Hf2Co2Zn (010) surface (Immm, #71), 10.3-Å-thick slab / r2SCAN meta-GGA / surface energy: 2.24 J/m²
YNi2CuGa4 (11-20) surface (R-3m, #166), 4.1-Å-thick slab / HSE06 hybrid DFT (remark: doubtful: it includes the strain energy of another functional's geometry) / surface energy: 1.27 J/m²